Relaxed structures from a DFT study of one NO molecule in amorphous SiO2 with one OH group to six Si (modelled as Si36O75H6)

They can include metastable forms, forms that only their symmetry keeps from distorting, and reference structures, such as a clean host or a free molecule. Many lattices were held, and may come from another functional. Learned potentials proposed many of the starting structures, and made any amorphous part.

A cell of the film with one added NO (6 H, 1 N, 76 O and 36 Si atoms, net moment 1 μB), relaxed in r2SCAN+rVV10:
119
Lattice="11.6697 0.0801 -0.1627 0.0801 11.7104 -0.3259 -0.1618 -0.3244 12.2447" pbc="T T T"
O 9.517 11.699 -0.378
O 7.977 6.904 -0.177
O 1.988 2.78 -0.023
Si 1.94 4.374 0.191
O 1.641 8.555 0.151
Si 1.679 1.231 0.278
O 0.101 1.028 0.39
Si 5.317 2.57 0.427
O 9.582 2.563 0.486
O 6.92 2.635 0.574
O 4.82 1.043 0.713
Si 10.269 1.098 0.789
Si 8.29 7.058 1.394
O 4.623 3.529 1.512
O 2.385 0.747 1.656
O 2.245 4.695 1.746
O 9.705 6.307 1.722
Si 1.317 8.606 1.743
O 4.33 10.618 1.844
Si 3.953 0.47 1.979
O 8.471 8.572 1.987
O 0.356 9.884 2.002
O 0.574 7.203 2.12
O 7.029 6.382 2.182
O 10.274 0.836 2.378
Si 3.69 4.477 2.435
O 4.424 5.886 2.576
O 2.674 8.728 2.627
Si 10.931 6.745 2.718
O 5.295 8.338 2.657
H 0.419 10.419 2.806
Si 4.116 9.408 2.9
Si 5.678 6.799 2.973
N 7.548 2.596 3.176
O 4.339 1.25 3.32
O 6.88 3.508 3.459
Si 9.028 8.803 3.509
O 11.289 5.448 3.599
O 10.4 7.953 3.67
O 3.443 3.733 3.836
Si 10.682 1.305 3.865
O 11.031 2.881 3.879
O 9.26 10.339 3.897
Si 3.848 2.294 4.439
O 4.22 9.969 4.424
O 0.356 0.389 4.478
Si 10.738 4.303 4.577
O 5.909 6.605 4.567
O 7.978 8.197 4.56
O 7.036 -0.023 4.941
O 9.501 1.038 4.941
O 9.149 4.46 4.93
Si 8.668 11.437 4.942
O 2.567 1.705 5.208
O 5.124 2.474 5.385
Si 7.005 7.351 5.497
H 6.333 0.074 5.598
Si 1.439 0.657 5.67
O 2.219 10.964 5.764
Si 3.755 10.436 5.901
O 11.512 4.416 5.997
Si 8.327 4.723 6.311
O 7.791 6.237 6.349
O 7.123 3.684 6.534
O 6.318 8.385 6.502
O 8.87 10.989 6.493
Si 5.572 3.278 6.696
O 4.594 -0.025 6.772
O 4.616 4.578 6.83
O 0.68 1.328 6.913
O 3.931 9.244 6.983
Si 10.993 4.592 7.523
O 9.368 4.596 7.552
Si 5.174 8.406 7.632
O 11.111 10.301 7.695
O 2.405 5.772 7.82
Si 9.798 11.246 7.79
O 5.386 2.237 7.925
O 1.078 8.132 7.853
Si 3.991 5.495 8.003
O 4.703 6.928 8.025
O 10.145 1.104 8.116
Si 4.764 0.776 8.204
O 11.517 5.959 8.167
Si -0.054 1.683 8.3
O 11.52 3.346 8.388
Si 1.25 6.658 8.521
Si 0.651 9.486 8.638
O 1.934 10.469 8.696
O 5.829 9.062 8.941
O 3.337 0.898 8.962
O 5.774 -0.041 9.146
H 8.154 5.762 9.074
O 9.055 10.94 9.182
O 4.243 4.639 9.335
O 0.785 1.106 9.539
O 7.31 5.837 9.54
Si 2.102 0.186 9.72
Si 5.804 10.394 9.838
O 1.532 6.89 10.104
O 0.223 9.139 10.169
O 8.008 1.387 10.706
O 4.438 10.289 10.676
O 7.084 10.6 10.804
Si 8.325 -0.215 10.876
Si 4.386 4.356 10.896
Si 7.218 5.425 11.096
Si 0.612 7.842 11.08
O 4.717 2.775 11.195
O 2.206 0.063 11.329
O 8.065 4.038 11.33
O 10.891 7.206 11.327
H 4.278 10.963 11.349
O 5.646 5.208 11.47
O 2.973 4.735 11.587
H 11.016 6.311 11.686
Si 8.061 2.522 11.872
H 11.256 4.03 11.882
O 0.305 4.598 12.013

A cell of the film with one added NO (6 H, 1 N, 76 O and 36 Si atoms, net moment 1 μB), relaxed in r2SCAN+rVV10:
119
Lattice="11.6697 0.0801 -0.1627 0.0801 11.7104 -0.3259 -0.1618 -0.3244 12.2447" pbc="T T T"
O 9.514 11.698 -0.373
O 7.966 6.902 -0.181
O 1.974 2.786 -0.022
Si 1.931 4.38 0.187
O 1.639 8.564 0.156
Si 1.675 1.236 0.279
O 0.098 1.027 0.395
Si 5.309 2.564 0.418
O 9.574 2.563 0.496
O 6.91 2.634 0.572
O 4.821 1.034 0.709
Si 10.265 1.099 0.794
Si 8.284 7.055 1.39
O 4.591 3.521 1.487
O 2.385 0.754 1.656
O 2.235 4.705 1.742
O 9.7 6.304 1.716
Si 1.311 8.609 1.748
O 4.322 10.614 1.841
Si 3.952 0.466 1.975
O 8.463 8.569 1.981
O 0.351 9.886 2.014
O 0.567 7.207 2.119
O 7.028 6.374 2.183
O 10.27 0.84 2.385
Si 3.681 4.473 2.425
O 4.424 5.876 2.57
O 5.289 8.331 2.643
O 2.669 8.726 2.633
Si 10.925 6.743 2.713
H 0.432 10.43 2.81
Si 4.113 9.403 2.897
Si 5.673 6.793 2.969
O 4.347 1.243 3.317
O 7.626 2.63 3.281
N 6.856 3.477 3.488
Si 9.021 8.802 3.503
O 11.29 5.445 3.59
O 10.387 7.946 3.668
O 3.435 3.723 3.825
Si 10.694 1.303 3.871
O 11.036 2.881 3.884
O 9.258 10.336 3.892
Si 3.857 2.292 4.432
O 4.226 9.961 4.422
O 0.376 0.394 4.468
Si 10.744 4.306 4.577
O 5.897 6.611 4.564
O 7.962 8.205 4.551
O 7.048 -0.015 4.942
O 9.156 4.463 4.93
Si 8.678 11.434 4.944
O 9.525 1.026 4.953
O 2.589 1.7 5.22
O 5.145 2.491 5.362
Si 6.998 7.353 5.491
H 6.345 0.079 5.599
Si 1.451 0.656 5.67
O 2.224 10.959 5.761
Si 3.759 10.43 5.898
O 11.52 4.429 5.995
Si 8.33 4.727 6.307
O 7.789 6.24 6.336
O 7.128 3.688 6.544
O 6.316 8.383 6.503
O 8.877 10.978 6.494
Si 5.576 3.283 6.69
O 4.598 -0.028 6.767
O 4.614 4.578 6.824
O 0.684 1.325 6.907
O 3.931 9.241 6.984
O 9.373 4.606 7.548
Si 10.997 4.598 7.521
Si 5.174 8.403 7.635
O 11.118 10.302 7.696
O 2.404 5.769 7.827
Si 9.803 11.244 7.791
O 5.382 2.235 7.91
O 1.084 8.132 7.862
Si 3.991 5.493 8.001
O 4.702 6.926 8.028
O 10.149 1.102 8.112
Si 4.766 0.774 8.198
O 11.518 5.961 8.174
Si -0.051 1.682 8.294
O 11.522 3.345 8.378
Si 1.252 6.659 8.529
Si 0.656 9.489 8.643
O 1.941 10.47 8.701
O 5.832 9.062 8.941
O 3.341 0.898 8.959
O 5.776 -0.04 9.141
H 8.152 5.767 9.077
O 9.062 10.94 9.185
O 4.244 4.63 9.329
O 0.788 1.108 9.534
O 7.303 5.826 9.537
Si 2.105 0.19 9.72
Si 5.805 10.397 9.834
O 1.529 6.89 10.114
O 0.226 9.145 10.174
O 8.008 1.387 10.709
O 4.438 10.29 10.669
O 7.085 10.603 10.802
Si 8.328 -0.214 10.877
Si 4.379 4.347 10.89
Si 7.211 5.419 11.095
Si 0.611 7.848 11.085
O 4.71 2.765 11.183
O 2.207 0.071 11.33
O 8.061 4.036 11.336
O 10.889 7.212 11.331
H 4.27 10.962 11.342
O 5.638 5.2 11.468
O 2.964 4.732 11.576
H 11.021 6.309 11.67
Si 8.054 2.52 11.878
H 11.237 4.057 11.939
O 0.296 4.607 12.007

A cell of the film with one added NO (6 H, 1 N, 76 O and 36 Si atoms, net moment 1 μB), relaxed in r2SCAN+rVV10:
119
Lattice="11.6697 0.0801 -0.1627 0.0801 11.7104 -0.3259 -0.1618 -0.3244 12.2447" pbc="T T T"
O 9.561 11.711 -0.397
O 8.014 6.911 -0.194
O 2.015 2.807 -0.043
O 1.683 8.581 0.131
Si 1.982 4.403 0.159
Si 1.719 1.255 0.255
O 0.143 1.042 0.371
Si 5.358 2.581 0.388
O 6.957 2.648 0.543
O 9.62 2.575 0.469
O 4.866 1.051 0.677
Si 10.311 1.113 0.77
Si 8.336 7.068 1.375
O 4.64 3.539 1.456
O 2.432 0.775 1.632
O 2.292 4.737 1.71
O 9.753 6.32 1.697
Si 1.36 8.627 1.723
O 4.368 10.628 1.806
Si 3.998 0.48 1.944
O 8.515 8.585 1.961
O 0.402 9.905 1.993
O 0.616 7.225 2.097
O 7.086 6.388 2.178
O 10.315 0.856 2.36
Si 3.733 4.49 2.398
O 4.483 5.888 2.557
O 5.34 8.346 2.607
O 2.72 8.739 2.604
Si 10.977 6.761 2.695
H 0.486 10.452 2.786
Si 4.164 9.417 2.863
Si 5.726 6.813 2.953
O 4.402 1.254 3.283
O 7.701 2.642 3.259
N 6.907 3.471 3.454
Si 9.074 8.821 3.482
O 11.342 5.465 3.574
O 10.439 7.964 3.649
Si 10.741 1.322 3.844
O 3.481 3.732 3.791
O 11.077 2.901 3.855
O 9.312 10.357 3.865
O 0.426 0.416 4.438
Si 3.912 2.304 4.398
O 4.278 9.975 4.388
O 8.015 8.231 4.533
Si 10.788 4.324 4.554
O 5.94 6.65 4.552
O 7.1 0.011 4.923
O 9.576 1.044 4.931
O 9.2 4.487 4.906
Si 8.729 11.451 4.921
O 2.648 1.709 5.189
O 5.203 2.504 5.325
Si 7.05 7.384 5.476
H 6.393 0.066 5.58
Si 1.504 0.672 5.638
O 2.271 10.971 5.727
Si 3.806 10.442 5.863
O 11.563 4.439 5.974
Si 8.375 4.75 6.285
O 7.838 6.264 6.316
O 7.17 3.714 6.523
O 6.378 8.417 6.495
O 8.929 10.99 6.469
O 4.646 -0.018 6.731
Si 5.622 3.293 6.658
O 4.643 4.576 6.789
O 0.742 1.347 6.875
O 3.975 9.25 6.947
O 9.416 4.622 7.526
Si 11.041 4.611 7.499
Si 5.215 8.416 7.607
O 11.176 10.316 7.663
O 2.448 5.776 7.811
O 1.134 8.142 7.838
Si 9.861 11.258 7.762
O 5.433 2.242 7.875
Si 4.035 5.499 7.967
O 4.751 6.929 7.973
O 10.207 1.115 8.079
Si 4.822 0.779 8.163
O 11.562 5.974 8.151
Si 0.006 1.698 8.263
O 11.568 3.359 8.356
Si 1.296 6.669 8.509
Si 0.709 9.501 8.616
O 1.996 10.478 8.68
O 3.404 0.9 8.936
O 5.843 9.062 8.934
O 5.844 -0.041 9.09
H 8.204 5.775 9.055
O 9.126 10.956 9.159
O 4.306 4.647 9.298
O 0.85 1.123 9.498
O 7.359 5.853 9.519
Si 2.163 0.199 9.696
Si 5.856 10.412 9.804
O 1.569 6.903 10.094
O 0.27 9.159 10.146
O 8.056 1.397 10.681
O 4.495 10.355 10.653
Si 8.382 -0.203 10.847
O 7.143 10.607 10.763
Si 4.433 4.361 10.86
Si 7.263 5.433 11.073
Si 0.653 7.865 11.062
O 4.76 2.779 11.152
O 2.25 0.091 11.306
O 8.112 4.048 11.304
O 10.928 7.237 11.312
H 4.378 11.035 11.332
O 5.69 5.212 11.444
O 3.017 4.745 11.542
H 11.054 6.34 11.667
Si 8.102 2.533 11.849
H 11.301 4.064 11.838
O 0.349 4.633 11.981

A cell of the film with one added NO (6 H, 1 N, 76 O and 36 Si atoms, net moment 1 μB), relaxed in r2SCAN+rVV10:
119
Lattice="11.6697 0.0801 -0.1627 0.0801 11.7104 -0.3259 -0.1618 -0.3244 12.2447" pbc="T T T"
O 9.492 11.679 -0.331
Si 2.026 4.34 -0.097
O 8.023 6.88 -0.106
Si 1.677 1.201 0.249
O 1.496 8.656 0.241
O 0.105 0.957 0.413
Si 5.398 2.549 0.384
O 9.624 2.536 0.475
O 6.99 2.611 0.621
O 4.858 1.034 0.679
Si 10.273 1.077 0.825
O 4.658 3.563 1.388
O 2.341 4.866 1.399
Si 8.278 7.039 1.47
O 2.413 0.745 1.618
N 11.431 4.011 1.752
Si 1.24 8.618 1.841
O 4.329 10.594 1.812
Si 3.976 0.451 1.934
O 9.672 6.291 1.865
O 8.449 8.561 2.039
O 0.486 3.04 2.128
O 6.995 6.373 2.22
O 0.543 7.186 2.215
O 0.281 9.877 2.182
Si 3.663 4.502 2.252
O 10.229 0.91 2.433
O 4.408 5.865 2.604
O 2.647 8.719 2.636
O 5.262 8.33 2.716
Si 10.903 6.749 2.835
Si 4.082 9.411 2.894
Si 5.648 6.786 3.01
H 0.321 10.36 3.018
O 4.358 1.234 3.274
O 3.254 3.67 3.57
Si 9 8.797 3.559
O 11.249 5.49 3.792
O 10.391 7.99 3.75
O 9.194 10.337 3.928
Si 10.545 1.341 3.958
O 10.817 2.918 4.148
Si 3.792 2.333 4.302
O 4.121 10.012 4.401
O 0.236 0.464 4.579
O 5.889 6.576 4.601
O 7.966 8.159 4.605
O 6.987 11.564 4.67
Si 10.607 4.378 4.764
O 9.321 1.022 4.966
Si 8.548 11.393 4.983
O 2.547 1.736 5.127
O 9.026 4.626 5.069
O 5.078 2.658 5.205
Si 6.929 7.393 5.536
H 6.201 -0.06 5.652
Si 1.396 0.761 5.682
O 2.14 11.05 5.778
Si 3.661 10.48 5.872
O 11.391 4.484 6.18
O 6.181 8.501 6.411
Si 8.197 4.837 6.454
O 7.649 6.345 6.524
O 8.795 10.931 6.527
Si 5.444 3.354 6.601
O 6.999 3.783 6.606
O 4.552 -0.011 6.713
O 4.449 4.632 6.712
O 0.747 1.52 6.945
O 3.804 9.297 6.967
Si 5.072 8.474 7.578
Si 10.871 4.611 7.702
O 9.245 4.689 7.7
O 11.068 10.194 7.655
O 5.215 2.273 7.786
Si 9.789 11.184 7.774
O 4.622 6.981 7.937
O 1.045 8.03 7.941
O 10.172 1.027 8.014
Si 3.999 5.508 7.991
Si 4.708 0.792 8.142
O 2.388 5.674 8.073
Si -0.078 1.685 8.317
O 11.486 5.897 8.426
O 11.348 3.316 8.542
Si 1.231 6.605 8.702
Si 0.589 9.415 8.661
O 1.862 10.408 8.7
O 3.295 0.831 8.935
O 5.764 9.118 8.874
O 5.782 0.024 9.061
H 8.222 5.747 9.106
O 4.59 4.638 9.206
O 9.123 10.943 9.214
O 0.761 1.074 9.537
O 7.407 5.912 9.601
Si 2.066 0.123 9.709
Si 5.801 10.459 9.76
O 0.12 9.119 10.193
O 1.512 6.932 10.262
O 4.439 10.387 10.607
O 8.036 1.386 10.709
O 7.081 10.62 10.734
H 0.076 4.14 10.824
Si 4.57 4.279 10.761
Si 8.348 -0.214 10.887
O 4.906 2.706 11.101
Si 7.292 5.426 11.13
O 3.068 4.586 11.24
Si 0.519 7.872 11.169
O 2.164 -0.013 11.312
O 8.117 4.024 11.328
H 4.317 11.053 11.297
O 10.819 7.186 11.405
O 5.718 5.174 11.481
O 0.416 4.545 11.637
H 10.95 6.276 11.719
Si 8.107 2.514 11.885
O 1.884 2.401 12.109

A cell of the film with one added NO (6 H, 1 N, 76 O and 36 Si atoms, net moment 1 μB), relaxed in r2SCAN+rVV10:
119
Lattice="12.0737 -0.1073 0.0112 -0.1102 12.2191 0.2477 0.0128 0.2441 11.6212" pbc="T T T"
O 5.67 4.133 0.22
O 10.563 4.149 0.226
Si 4.1 4.455 0.2
Si 12.017 3.474 0.319
O 5.149 8.596 0.614
O 11.846 1.928 0.705
O 7.691 2.511 0.669
Si 11.225 7.582 0.656
O 2.626 9.281 0.774
O 5.714 0.747 0.95
Si 7.322 0.951 0.895
Si 7.145 4.015 0.857
O 7.749 8.407 0.916
O 10.351 8.808 1.241
O 0.828 4.341 1.46
O 10.366 -0.054 1.626
Si 4.025 9.219 1.579
O 3.476 4.247 1.676
O 3.238 0.679 1.83
H 0.09 5.965 1.825
O 11.799 6.756 1.937
Si 4.718 0.052 2.017
Si 11.448 1.066 2.014
Si 8.897 8.773 1.955
O 4.532 10.684 2.04
O 7.944 0.523 2.357
O 7.108 4.467 2.402
O 0.689 0.4 2.505
Si 2.088 4.073 2.486
O 8.538 10.226 2.536
Si 2.114 0.989 2.947
O 3.795 8.291 2.877
Si 9.056 11.707 2.853
O 1.984 2.596 3.11
O 8.913 7.666 3.135
H 0.744 7.823 3.078
O 10.856 2.056 3.156
O 5.261 0.403 3.493
O 1.958 5.164 3.642
O 1.208 8.456 3.659
Si 7.302 3.953 3.922
O 8.814 3.43 4.095
Si 2.742 8.332 4.122
O 6.263 2.755 4.182
O 2.491 0.297 4.341
Si 10.256 2.812 4.446
O 9.632 11.697 4.375
Si 9.49 7.662 4.648
Si 5.691 1.365 4.716
O 11.251 4.026 4.839
O 10.685 6.595 4.778
O 6.999 5.154 4.94
O 10.044 9.144 4.984
O 3.056 9.648 5.004
O 3.027 7.036 5.055
Si 2.265 5.623 5.181
Si 9.554 10.571 5.537
O 6.806 0.604 5.622
O 4.372 1.626 5.624
O 10.115 1.831 5.728
Si 11.353 5.421 5.66
O 8.302 7.312 5.677
O 5.485 10.482 5.664
Si 3.069 0.672 5.798
O 3.21 4.569 5.941
O 0.836 5.811 5.929
O 8.024 10.513 6.031
Si 7.258 6.176 6.159
Si 3.99 10.133 6.208
Si 6.668 11.295 6.397
O 1.902 1.489 6.54
O 5.863 6.866 6.578
H 2.898 4.045 6.689
O 10.46 10.899 6.849
O 3.406 11.53 6.801
O 10.57 5.333 7.072
H 0.326 10.442 7.1
Si 10.183 1.943 7.344
O 4.197 8.949 7.289
O 7.928 5.39 7.418
O 11.738 2.178 7.75
Si 5.324 7.865 7.731
O 1.052 10.515 7.738
Si 1.21 1.872 7.939
O 9.293 3.182 7.866
O 9.579 0.602 8.023
Si 9.331 4.796 7.961
O 6.498 11.26 8.028
O 6.658 8.667 8.215
Si 9.942 11.272 8.37
O 2.057 3.15 8.48
O 4.594 6.966 8.849
O 1.306 0.611 8.931
Si 7.159 10.043 8.894
O 8.766 10.277 8.853
O 4.5 1.025 9.104
Si 0.727 11.273 9.133
N 5.343 1.797 9.33
O 2.345 5.663 9.269
O 11.187 11.112 9.373
O 9.571 5.227 9.491
Si 2.111 4.136 9.754
Si 3.368 6.793 9.866
O 2.634 8.199 10.094
O 1.523 10.575 10.327
O 0.689 3.991 10.51
O 6.718 10.007 10.467
O 6.653 7.363 10.599
O 3.324 3.729 10.765
H 7.098 6.59 10.985
Si 9.641 5.46 11.073
Si 1.801 9.182 11.066
O 7.978 0.311 11.329
O 3.862 6.218 11.311
H 7.391 11.746 11.26
O 10.245 6.925 11.358
O 0.387 8.474 11.385
Si 6.566 8.704 11.475
O 8.134 5.292 11.675

A cell of the film with one added NO (6 H, 1 N, 76 O and 36 Si atoms, net moment 1 μB), relaxed in r2SCAN+rVV10:
119
Lattice="12.0737 -0.1073 0.0112 -0.1102 12.2191 0.2477 0.0128 0.2441 11.6212" pbc="T T T"
O 5.656 4.137 0.214
O 10.549 4.144 0.239
Si 4.085 4.456 0.194
Si 12.006 3.473 0.326
O 5.133 8.595 0.605
O 11.841 1.924 0.704
O 7.673 2.51 0.676
Si 11.214 7.58 0.657
O 2.61 9.277 0.783
Si 7.324 0.946 0.903
Si 7.128 4.015 0.857
O 7.731 8.401 0.93
O 5.719 0.72 0.951
O 10.336 8.803 1.242
O 0.816 4.338 1.469
Si 4.014 9.209 1.581
O 3.465 4.242 1.671
O 3.245 0.677 1.837
H 0.083 5.964 1.828
O 11.795 6.757 1.937
O 10.258 12.155 1.875
Si 4.719 0.038 2.024
Si 11.45 1.058 2.013
Si 8.886 8.767 1.961
O 4.522 10.67 2.051
O 7.952 0.523 2.363
O 7.087 4.471 2.401
O 0.693 0.393 2.498
Si 2.081 4.069 2.489
O 8.532 10.222 2.541
Si 2.115 0.984 2.948
O 3.788 8.272 2.875
Si 9.06 11.7 2.857
O 1.98 2.591 3.111
O 8.905 7.661 3.142
H 0.742 7.82 3.082
O 10.857 2.046 3.158
O 5.271 0.389 3.496
O 1.958 5.158 3.648
O 1.206 8.447 3.669
Si 7.3 3.951 3.917
O 8.818 3.441 4.071
Si 2.742 8.322 4.125
O 6.274 2.744 4.179
O 2.483 0.292 4.344
Si 10.251 2.81 4.44
O 9.641 11.687 4.377
Si 5.694 1.358 4.715
Si 9.482 7.654 4.654
O 11.252 4.015 4.843
O 10.673 6.581 4.781
O 6.996 5.145 4.944
O 10.041 9.133 4.991
O 3.064 9.641 5
O 3.027 7.028 5.062
Si 2.26 5.617 5.187
Si 9.557 10.563 5.542
O 6.803 0.6 5.631
O 4.367 1.629 5.608
O 10.087 1.83 5.721
Si 11.347 5.412 5.662
O 8.294 7.306 5.683
O 5.493 10.473 5.665
Si 3.071 0.669 5.798
O 0.828 5.811 5.929
O 3.196 4.563 5.958
O 8.028 10.515 6.037
Si 7.253 6.167 6.165
Si 3.997 10.127 6.205
Si 6.669 11.291 6.405
O 1.91 1.485 6.55
O 5.857 6.852 6.586
H 2.865 4.044 6.703
O 3.412 11.525 6.795
O 10.465 10.89 6.853
O 10.567 5.321 7.076
H 0.328 10.454 7.111
Si 10.166 1.931 7.337
O 4.199 8.946 7.289
O 7.925 5.381 7.423
O 11.725 2.153 7.734
Si 5.32 7.858 7.736
O 1.053 10.532 7.749
Si 1.202 1.874 7.939
O 9.287 3.172 7.873
O 9.559 0.59 8.013
Si 9.328 4.787 7.967
O 6.498 11.244 8.034
O 6.659 8.652 8.222
Si 9.938 11.266 8.371
O 2.02 3.175 8.467
N 4.752 1.471 8.793
O 1.308 0.623 8.944
O 4.582 6.966 8.855
Si 7.162 10.029 8.898
O 8.769 10.262 8.856
Si 0.723 11.287 9.144
O 5.726 1.808 9.336
O 2.324 5.677 9.271
O 11.182 11.127 9.378
O 9.567 5.218 9.496
Si 2.09 4.148 9.751
Si 3.353 6.8 9.869
O 2.625 8.209 10.096
O 1.513 10.585 10.34
O 0.672 4 10.516
O 6.721 9.999 10.471
O 6.646 7.355 10.606
O 3.307 3.738 10.755
H 7.093 6.584 10.992
Si 9.631 5.453 11.078
Si 1.788 9.186 11.071
O 7.986 0.318 11.331
O 3.845 6.222 11.314
H 7.411 11.745 11.265
O 10.235 6.919 11.362
O 0.373 8.477 11.383
Si 6.557 8.698 11.479
O 8.123 5.287 11.675

A cell of the film with one added NO (6 H, 1 N, 76 O and 36 Si atoms, net moment 1 μB), relaxed in r2SCAN+rVV10:
119
Lattice="12.0737 -0.1073 0.0112 -0.1102 12.2191 0.2477 0.0128 0.2441 11.6212" pbc="T T T"
O 5.667 4.138 0.221
O 10.561 4.149 0.229
Si 4.094 4.454 0.202
Si 12.014 3.471 0.319
O 5.143 8.599 0.606
O 11.841 1.926 0.706
O 7.684 2.512 0.675
Si 11.219 7.579 0.663
O 2.621 9.285 0.777
Si 7.316 0.952 0.902
Si 7.139 4.018 0.863
O 7.74 8.395 0.927
O 5.71 0.745 0.955
O 10.342 8.803 1.25
O 0.829 4.337 1.457
O 10.357 -0.053 1.624
Si 4.024 9.22 1.577
O 3.477 4.247 1.682
O 3.23 0.663 1.824
H 0.087 5.96 1.827
O 11.792 6.749 1.942
Si 4.713 0.045 2.019
Si 11.441 1.064 2.015
Si 8.889 8.767 1.963
O 4.538 10.675 2.058
O 7.938 0.52 2.361
O 7.101 4.467 2.408
O 0.68 0.395 2.505
Si 2.086 4.068 2.486
O 8.531 10.224 2.535
Si 2.108 0.98 2.941
O 3.793 8.283 2.87
Si 9.052 11.704 2.854
O 1.983 2.588 3.103
O 8.904 7.664 3.146
H 0.742 7.819 3.079
O 10.85 2.055 3.157
O 5.252 0.409 3.494
O 1.95 5.155 3.645
O 1.207 8.452 3.658
Si 7.295 3.953 3.927
O 8.805 3.424 4.098
Si 2.743 8.327 4.117
O 6.252 2.76 4.19
O 2.483 0.29 4.336
Si 10.249 2.811 4.447
O 9.629 11.696 4.374
Si 5.681 1.367 4.719
Si 9.484 7.663 4.658
O 11.242 4.026 4.84
O 10.68 6.596 4.786
O 6.998 5.157 4.944
O 10.038 9.145 4.99
O 3.058 9.643 5
O 3.025 7.03 5.051
Si 2.261 5.619 5.181
Si 9.548 10.573 5.539
O 6.802 0.607 5.621
O 4.36 1.62 5.627
O 10.112 1.829 5.729
Si 11.348 5.42 5.663
O 8.298 7.315 5.689
O 5.477 10.489 5.674
Si 3.057 0.667 5.794
O 3.205 4.567 5.944
O 0.832 5.809 5.93
O 8.018 10.52 6.033
Si 7.253 6.177 6.166
Si 3.982 10.131 6.21
Si 6.662 11.301 6.405
O 1.889 1.486 6.534
O 5.857 6.864 6.585
H 2.891 4.04 6.689
O 10.459 10.904 6.847
O 3.385 11.524 6.803
O 10.568 5.331 7.077
H 0.323 10.42 7.101
Si 10.175 1.941 7.346
O 4.188 8.946 7.289
O 7.924 5.389 7.423
Si 5.315 7.865 7.736
O 1.039 10.483 7.749
O 11.73 2.172 7.756
Si 1.203 1.866 7.937
O 9.289 3.181 7.868
O 9.569 0.6 8.024
Si 9.328 4.795 7.965
O 6.498 11.26 8.036
O 6.648 8.667 8.221
Si 9.935 11.271 8.367
O 2.055 3.137 8.484
O 8.765 10.267 8.844
O 1.305 0.595 8.918
O 4.584 6.966 8.853
Si 7.159 10.04 8.896
Si 0.713 11.261 9.131
O 2.34 5.656 9.27
O 11.176 11.114 9.375
O 9.567 5.224 9.496
O 4.272 0.522 9.673
Si 2.108 4.128 9.756
Si 3.358 6.79 9.869
O 2.62 8.194 10.097
O 1.508 10.575 10.335
N 4.198 11.645 10.31
O 0.682 3.984 10.507
O 6.739 10.004 10.474
O 6.652 7.36 10.599
O 3.317 3.728 10.772
H 7.095 6.587 10.986
Si 9.637 5.459 11.077
Si 1.795 9.18 11.073
O 7.966 0.326 11.322
O 3.853 6.217 11.314
H 7.412 11.73 11.282
O 10.241 6.924 11.361
O 0.381 8.476 11.395
Si 6.565 8.701 11.477
O 8.132 5.291 11.681

A cell of the film with one added NO (6 H, 1 N, 76 O and 36 Si atoms, net moment 1 μB), relaxed in r2SCAN+rVV10:
119
Lattice="12.0737 -0.1073 0.0112 -0.1102 12.2191 0.2477 0.0128 0.2441 11.6212" pbc="T T T"
O 5.669 4.126 0.223
O 10.559 4.136 0.232
Si 4.096 4.44 0.204
Si 12.014 3.463 0.325
O 5.151 8.578 0.621
O 11.845 1.916 0.711
O 7.694 2.508 0.679
Si 11.225 7.564 0.674
O 2.634 9.287 0.775
Si 7.308 0.952 0.906
Si 7.142 4.011 0.865
O 7.753 8.392 0.913
O 5.698 0.775 0.971
O 10.352 8.794 1.253
O 0.827 4.328 1.465
O 10.351 -0.056 1.626
Si 4.032 9.218 1.581
O 3.475 4.228 1.681
O 3.219 0.65 1.837
H 0.083 5.945 1.844
Si 4.71 0.047 2.024
Si 11.438 1.058 2.02
O 11.784 6.733 1.958
Si 8.895 8.761 1.958
O 4.554 10.68 2.032
O 7.93 0.51 2.363
O 7.099 4.461 2.41
O 0.672 0.386 2.519
Si 2.086 4.057 2.491
O 8.533 10.215 2.533
O 3.795 8.296 2.883
Si 9.046 11.697 2.854
Si 2.1 0.97 2.956
O 1.979 2.579 3.113
O 8.903 7.657 3.141
H 0.737 7.809 3.086
O 10.846 2.052 3.159
O 5.243 0.394 3.505
O 1.956 5.148 3.646
O 1.205 8.45 3.655
Si 7.291 3.943 3.929
O 8.802 3.417 4.102
Si 2.737 8.328 4.123
O 6.25 2.747 4.185
O 2.477 0.281 4.351
O 9.623 11.69 4.375
Si 10.247 2.805 4.451
Si 5.675 1.359 4.724
Si 9.479 7.656 4.655
O 11.239 4.021 4.843
O 10.675 6.59 4.787
O 6.99 5.144 4.948
O 10.032 9.137 4.989
O 3.044 9.641 5.013
O 3.021 7.028 5.051
Si 2.26 5.615 5.182
Si 9.544 10.566 5.54
O 6.792 0.596 5.627
O 4.354 1.62 5.629
O 10.112 1.823 5.732
Si 11.345 5.415 5.665
O 8.29 7.306 5.682
O 5.475 10.471 5.671
Si 3.057 0.661 5.806
O 0.829 5.806 5.928
O 3.204 4.567 5.95
O 8.014 10.511 6.035
Si 7.249 6.168 6.166
Si 3.981 10.123 6.216
Si 6.656 11.288 6.404
O 1.886 1.474 6.548
O 5.852 6.854 6.584
H 2.891 4.039 6.695
O 3.4 11.521 6.813
O 10.451 10.896 6.85
O 10.567 5.327 7.08
H 0.317 10.439 7.104
Si 10.173 1.935 7.349
O 4.187 8.939 7.297
O 7.924 5.387 7.425
Si 5.315 7.854 7.737
O 1.04 10.509 7.744
O 11.726 2.162 7.763
Si 1.2 1.86 7.949
O 9.287 3.177 7.869
O 9.561 0.594 8.024
Si 9.326 4.791 7.968
O 6.485 11.247 8.034
O 6.651 8.655 8.218
Si 9.929 11.266 8.37
O 2.047 3.139 8.485
O 1.301 0.599 8.943
O 4.587 6.955 8.856
Si 7.152 10.031 8.897
O 8.757 10.266 8.851
Si 0.712 11.263 9.14
O 2.339 5.653 9.276
N 4.507 0.852 9.37
O 11.172 11.112 9.375
O 9.566 5.219 9.499
Si 2.106 4.125 9.759
Si 3.362 6.782 9.874
O 2.632 8.191 10.103
O 4.244 12.063 10.184
O 1.493 10.558 10.338
O 0.683 3.98 10.515
O 6.715 9.993 10.47
O 6.651 7.349 10.6
O 3.319 3.716 10.77
H 7.097 6.577 10.986
Si 9.639 5.45 11.081
Si 1.799 9.172 11.078
O 7.94 0.313 11.327
O 3.856 6.204 11.318
H 7.359 11.737 11.276
O 10.248 6.913 11.366
O 0.398 8.448 11.413
Si 6.566 8.69 11.477
O 8.133 5.287 11.685
